Task: estimate the DD-RSH-CAM result for a Nb atom occupying a Ti lattice site (Nb_{Ti}) in rutile TiO₂ (P4₂/mnm) (remark: this method missed its lab check on levels).
Answer: ZPL energy for hole capture by the 0 charge state 3.35 eV, relaxation energy E_rel (hole capture, initial charge 0) 1.03 eV, average phonon energy for hole capture in charge state 0 81 meV, Huang–Rhys factor (lower bound) for hole capture in the 0 charge state 12.7, ΔEb (classical, nonradiative hole capture, q = 0) 1.30 eV and photoluminescence peak energy for radiative recombination of a valence-band hole with the defect in charge state 0 2.32 eV

Task: estimate the r²SCAN with HSE06 band edges result for an interstitial Ru atom (Ruᵢ) in zinc-blende AlP (remark: a lower state may be missing).
Answer: 0–0 transition energy for electron capture starting from charge state +2 1.35 eV, reorganisation energy λ for electron capture by a centre of charge +2 0.23 eV, mean phonon energy Eph for capture of an electron by the +2 charge state 42 meV, Huang–Rhys factor (lower bound) for electron capture in the +2 charge state 5.4, classical NMP barrier (e⁻ capture, initial charge state +2) 1.39 eV and emission FWHM at 300 K for electron capture in charge state +2 0.28 eV

Task: estimate the r²SCAN with HSE06 band edges + a polaron self-interaction correction result for Gd on Hf's site in HfO2 (Pca21) (remark: a charge may not be stable; this method missed its lab check on levels).
Answer: 0–0 transition energy for electron capture starting from charge state 0 5.29 eV, reorganisation energy λ for electron capture by a centre of charge 0 1.19 eV, mean phonon energy Eph for capture of an electron by the 0 charge state 52 meV, Huang–Rhys factor (lower bound) for electron capture in the 0 charge state 22.8, classical NMP barrier (e⁻ capture, initial charge state 0) 3.53 eV and emission FWHM at 300 K for electron capture in charge state 0 0.67 eV

Q: What does HSE06 give for a Mn atom occupying a Ge lattice site (Mn_{Ge}) in zinc-blende Ge₀.₅Si₀.₅ (F4̄3m) (remark: this method missed its lab check on levels)?
A: The 0–0 transition energy for electron capture starting from charge state 0 is 0.64 eV.

Q: What does r²SCAN with HSE06 band edges give for a Zr atom occupying an Al lattice site (Zr_{Al}) in Al₇BN₈ (Cm) (atomically ordered alloy, substitution at the 4b Wyckoff site, 4 neighbouring N atoms, average site–N distance 1.90 Å) (remark: this method missed its lab check on levels)?
A: The ZPL energy for hole capture by the 0 charge state is 3.75 eV, the relaxation energy E_rel (hole capture, initial charge 0) is 0.92 eV, the average phonon energy for hole capture in charge state 0 is 85 meV, the Huang–Rhys factor (lower bound) for hole capture in the 0 charge state is 10.9, the ΔEb (classical, nonradiative hole capture, q = 0) is 2.18 eV and the emission bandwidth at 300 K for hole capture by a center of charge 0 is 0.68 eV.

Q: What does DD-RSH-CAM give for Ti on Ge's site in diamond-cubic Ge (Fd-3m) (remark: an unsure finite-size correction; a charge may not be stable; this method missed its lab check on levels)?
A: The ZPL energy for hole capture by the -1 charge state is 0.53 eV.

Q: What does r²SCAN with HSE06 band edges give for a Cr atom occupying an Al lattice site (Cr_{Al}) in zinc-blende AlAs (remark: this method missed its lab check on levels)?
A: The ZPL energy for hole capture by the -1 charge state is 1.32 eV, the relaxation energy E_rel (hole capture, initial charge -1) is 0.16 eV, the average phonon energy for hole capture in charge state -1 is 34 meV, the Huang–Rhys factor (lower bound) for hole capture in the -1 charge state is 4.8, the ΔEb (classical, nonradiative hole capture, q = -1) is 2.02 eV and the emission bandwidth at 300 K for hole capture by a center of charge -1 is 0.23 eV.

Q: What does DD-RSH-CAM give for a W atom occupying a Ge lattice site (W_{Ge}) in α-quartz GeO₂ (P3₁21)?
A: The ZPL energy for hole capture by the +1 charge state is 4.68 eV, the relaxation energy E_rel (hole capture, initial charge +1) is 1.58 eV, the average phonon energy for hole capture in charge state +1 is 86 meV, the Huang–Rhys factor (lower bound) for hole capture in the +1 charge state is 18.2, the ΔEb (classical, nonradiative hole capture, q = +1) is 1.52 eV and the photoluminescence peak energy for radiative recombination of a valence-band hole with the defect in charge state +1 is 3.10 eV.

Q: What does HSE06 give for F on O's site in HfZrO4 (P21) (an ordered alloy, on the 2a site with 2 Zr + 1 Hf + 1 O neighbours at a mean 2.21 Å) (remark: a charge may not be stable; this method missed its lab check on levels)?
A: The ZPL energy for hole capture by the 0 charge state is 5.26 eV, the relaxation energy E_rel (hole capture, initial charge 0) is 0.88 eV, the average phonon energy for hole capture in charge state 0 is 69 meV, the Huang–Rhys factor (lower bound) for hole capture in the 0 charge state is 12.7, the ΔEb (classical, nonradiative hole capture, q = 0) is 5.44 eV and the photoluminescence peak energy for radiative recombination of a valence-band hole with the defect in charge state 0 is 4.38 eV.

Task: estimate the r²SCAN with HSE06 band edges result for interstitial Ta in 4H-SiC (P63mc) (remark: a lower state may be missing).
Answer: ZPL energy for hole capture by the +1 charge state 1.75 eV, relaxation energy E_rel (hole capture, initial charge +1) 0.33 eV, average phonon energy for hole capture in charge state +1 90 meV, Huang–Rhys factor (lower bound) for hole capture in the +1 charge state 3.6, ΔEb (classical, nonradiative hole capture, q = +1) 1.55 eV and emission bandwidth at 300 K for hole capture by a center of charge +1 0.42 eV

Task: estimate the DD-RSH-CAM result for an interstitial Mo atom (Moᵢ) in zinc-blende GaSb (F4̄3m) (remark: an unsure finite-size correction; a lower state may be missing; this method missed its lab check on levels).
Answer: 0–0 transition energy for electron capture starting from charge state +1 0.61 eV, reorganisation energy λ for electron capture by a centre of charge +1 0.10 eV, mean phonon energy Eph for capture of an electron by the +1 charge state 18 meV, Huang–Rhys factor (lower bound) for electron capture in the +1 charge state 5.8, classical NMP barrier (e⁻ capture, initial charge state +1) 0.63 eV and emission peak energy for radiative electron capture in charge state +1 0.51 eV

Q: What does DD-RSH-CAM give for a C atom occupying a N lattice site (C_{N}) in ordered In₀.₁₂₅Al₀.₈₇₅N (Cm) (ordered alloy, Wyckoff position 2a, coordinated by 4 Al at an average distance of 1.92 Å) (remark: this method missed its lab check on levels)?
A: The 0–0 transition energy for electron capture starting from charge state 0 is 3.11 eV, the reorganisation energy λ for electron capture by a centre of charge 0 is 0.80 eV, the mean phonon energy Eph for capture of an electron by the 0 charge state is 76 meV, the Huang–Rhys factor (lower bound) for electron capture in the 0 charge state is 10.6, the classical NMP barrier (e⁻ capture, initial charge state 0) is 1.66 eV and the emission peak energy for radiative electron capture in charge state 0 is 2.31 eV.